{"compound": "SiSSe", "space_group": "P-1", "system": "arsenic incorporated on the sulfur sublattice, 1/12 substitution", "method": "r2SCAN+D3(BJ)", "calculated widest gap in the density of states around E_F [eV]": 1.493, "calculated occupied-unoccupied gap [eV]": 1.130}
{"compound": "GaAl5P5As", "space_group": "P3m1", "system": "silicon incorporated on the aluminum sublattice (site 4 of 5), 1/20 substitution", "method": "BEEF-vdW", "remark": "doubtful", "total spin magnetic moment of the cell [Bohr magnetons]": 0.108, "largest atomic spin magnetic moment [Bohr magnetons]": 0.013}
{"compound": "Ca6Ag16N", "space_group": "Im-3m", "system": "Hf substituting for Ca, 1 in 12", "method": "HSE06", "substitutional energy [eV]": 0.96}
{"compound": "MgPb2S3", "space_group": "P-3m1", "system": "phosphorus incorporated on the sulfur sublattice (next to 3 Mg and 3 Pb), 1/12 substitution", "method": "r2SCAN", "unit-cell edge length a [Å]": 4.010, "unit-cell parameter c [Å]": 10.13, "average of the 6 shortest interatomic distances from the doping site [Å]": 2.796, "per-atom volume change ΔV/V_0 [%]": -0.299}